* Ag5InSn (space group C2/c), mercury-on-indium substitution, on 1 of 4 sublattice sites: DFT (LDA) electronic density of states near the Fermi level (within about 0.4 eV) 0.266 states/eV per atom
* BiLa2S (space group R-3m): hybrid DFT (HSE06) electronic density of states near the Fermi level (within about 0.4 eV) 0.365 states/eV per atom
* NV(110) (space group I4_1md), d_slab = 7.5 Å: MVS electron affinity (EA) 2.9 eV
* AuCdCs2O(010) (space group P2_1/m), d_slab = 4.9 Å: HSEsol calculated bandgap energy 1.5 eV
* Ba3NiO4 (space group R-3c), iridium-on-nickel substitution, on 1 of 4 sublattice sites: hybrid DFT (HSE06) calculated E_gap (HOMO-LUMO) 1.163 eV, net magnetic moment of the simulation cell (spin only) 7 Bohr magnetons, maximum local spin moment 1.481 Bohr magnetons
* chalcopyrite As2CdGe (space group I-42d), magnesium-on-germanium substitution, x_Mg = 10%: PBEsol+D3(BJ) maximum local spin moment 0.000 Bohr magnetons
* C6HfNb3Ta2 (space group P3m1): rev-vdW-DF2 electronic density of states near the Fermi level (within about 0.4 eV) 0.324 states/eV per atom
* Lu2Te3(11-20) (space group R-3), d_slab = 14.6 Å: HISS (remark: doubtful: it includes the strain energy of another functional's geometry) surface energy σ 0.6 J/m²
* Au3In4Sn2(100) (space group I-4m2), d_slab = 9.3 Å: HSEsol E_vac − E_F 4.4 eV
* As5ITe7 (space group P1), silicon-on-arsenic substitution (site 1 of 5), on 1 of 10 sublattice sites: vdW-DF-cx calculated E_gap (HOMO-LUMO) 0.000 eV
* CaPdTeO6 (space group P312): PBEsol+DMFT largest local d moment surviving at long times in the paramagnet 0.027 Bohr magnetons, maximum equal-time d-shell moment 1.099 Bohr magnetons
* CrVP2O8F2 (space group P-1): AK13 maximum local spin moment 2.710 Bohr magnetons